First-principles data

When V2GaN MAX phase is calculated with r²SCAN, the interband ε2 (3 eV) is 16 and the interband ε2 (5 eV) is 13.

When YSc5Au6 [Immm] is calculated with r²SCAN, the interband ε2 (0.5 eV) is 76, the interband ε2 (0.75 eV) is 32, the interband ε2 (1 eV) is 15, the interband ε2 (1.25 eV) is 8.5, the interband ε2 (1.5 eV) is 7.1 and the interband ε2 (2 eV) is 6.0.

When CuSnAs [P3m1] is calculated with r²SCAN, the interband ε2 (3 eV) is 21 and the interband ε2 (5 eV) is 6.4.

When La2Pd4SbAs3 [P-4m2] is calculated with r²SCAN, the interband ε2 (0.5 eV) is 72, the interband ε2 (0.75 eV) is 42, the interband ε2 (1 eV) is 22, the interband ε2 (1.25 eV) is 17, the interband ε2 (1.5 eV) is 14 and the interband ε2 (2 eV) is 13.

We ran r²SCAN on Y2Ir3CuP4 [P-4m2] and found that its interband ε2 (3 eV) is 11 and its interband ε2 (5 eV) is 8.6.

We ran r²SCAN on CeCo3B2 [P6/mmm] and found that its interband ε2 (0.5 eV) is 29, its interband ε2 (0.75 eV) is 36, its interband ε2 (1 eV) is 36, its interband ε2 (1.25 eV) is 35, its interband ε2 (1.5 eV) is 29 and its interband ε2 (2 eV) is 27.

We ran r²SCAN on Sc2Pt3Zn2 [C2/m] and found that its interband ε2 (0.5 eV) is 48, its interband ε2 (0.75 eV) is 33, its interband ε2 (1 eV) is 28, its interband ε2 (1.25 eV) is 28, its interband ε2 (1.5 eV) is 24 and its interband ε2 (2 eV) is 19.

We ran r²SCAN on SrCu3Sb2 [C2/m] and found that its interband ε2 (0.5 eV) is 22, its interband ε2 (0.75 eV) is 21, its interband ε2 (1 eV) is 16, its interband ε2 (1.25 eV) is 14, its interband ε2 (1.5 eV) is 13 and its interband ε2 (2 eV) is 15.

We ran r²SCAN on BaPdCu2Ga4 [R-3m] and found that its interband ε2 (0.5 eV) is 49, its interband ε2 (0.75 eV) is 38, its interband ε2 (1 eV) is 31, its interband ε2 (1.25 eV) is 17, its interband ε2 (1.5 eV) is 12 and its interband ε2 (2 eV) is 15.

We ran r²SCAN on YMgAgAu [F-43m] and found that its interband ε2 (3 eV) is 8.0 and its interband ε2 (5 eV) is 7.2.

We ran r²SCAN on Y2Fe5B4 [Fmmm] and found that its interband ε2 (3 eV) is 13 and its interband ε2 (5 eV) is 8.6.

We ran r²SCAN on ZrTiMo [Imma] and found that its interband ε2 (3 eV) is 21 and its interband ε2 (5 eV) is 12.

We ran r2SCAN+rVV10 on Pt2InTe3 [P-3m1] and found that its interband ε2 (0.5 eV) is 46, its interband ε2 (0.75 eV) is 37, its interband ε2 (1 eV) is 40, its interband ε2 (1.25 eV) is 37, its interband ε2 (1.5 eV) is 30 and its interband ε2 (2 eV) is 24.

We ran r²SCAN on SrAu4Ge3 [P4/mmm] and found that its interband ε2 (0.5 eV) is 49, its interband ε2 (0.75 eV) is 31, its interband ε2 (1 eV) is 23, its interband ε2 (1.25 eV) is 22, its interband ε2 (1.5 eV) is 20 and its interband ε2 (2 eV) is 16.

When Mg2ZnBi2 [Ibam] is calculated with r2SCAN+rVV10, the interband ε2 (0.5 eV) is 11, the interband ε2 (0.75 eV) is 11, the interband ε2 (1 eV) is 11, the interband ε2 (1.25 eV) is 12, the interband ε2 (1.5 eV) is 14 and the interband ε2 (2 eV) is 24.

When VRu2Pt [P4/mmm] is calculated with r²SCAN, the interband ε2 (3 eV) is 26 and the interband ε2 (5 eV) is 6.4.